defect complex of an oxygen vacancy and an added sulfur atom near the a-Al2O3/a-InGa3Zn2O8 heterointerface, 0.3 angstroms inside the InGa3Zn2O8 (amorphous) from interface 1 / DFT-r2SCAN (remark: one site in one model; the glass itself may hold the carrier; includes a wider rearrangement of the stack; the same calculation in HSE06 missed its lab check) / transition level above valence band of amorphous InGa3Zn2O8 (+2/0): 0.68 eV
V_O+NH near the interface of amorphous HfO2 on amorphous InGa3Zn2O8, 0.7 angstroms inside the InGa3Zn2O8 (amorphous) from interface 1 / DFT-r2SCAN (remark: one site in one model; a metastable level in HSE06; the glass itself may hold the carrier; the passivant doesn't stay bonded at the defect; includes a wider rearrangement of the stack; the same calculation in HSE06 missed its lab check) / transition level above valence band of amorphous InGa3Zn2O8 (+4/+3): 1.31 eV / transition level above valence band of amorphous InGa3Zn2O8 (+3/+2): 1.50 eV / transition level above valence band of amorphous InGa3Zn2O8 (+2/+1): 1.49 eV